Computed values

| formula | case | theory | remark | E(Al in the given layer) − E(Al at the film center) [eV per Al] |
|---|---|---|---|---|
| substrate-free HfO<sub>2</sub> film with a thickness of 6 cation layers, cut parallel to the (001) plane of the polar Pca21 crystal | polar c axis, 1 × 2 in-plane cell, 2 OH⁻/H⁺ pairs (OH⁻ added to the positive face, H⁺ to the negative face), Al_Hf and F_O co-doping at 1 and 1 per 52 Å² cell, dopants at the positive face in its outermost cation layer | PBEsol on r2SCAN+rVV10 geometries | the same calculation in r2SCAN+rVV10 missed its lab check; includes a rearrangement of a face with the dopants in the middle | -0.744 |